CO2 (P6222); DFT (LDA); energy difference ΔE with respect to the P41212 phase 245.2 meV/atom
α-quartz SiO2 (P3221); DFT-PBEsol; energy difference ΔE with respect to the P41212 phase 1.49 meV/atom
HS (F4̄3m, cubic); PET-OMat-S (machine-learned potential) (remark: doubtful: it includes the strain energy of another functional's geometry); energy difference ΔE with respect to the P41212 phase 951.4 meV/atom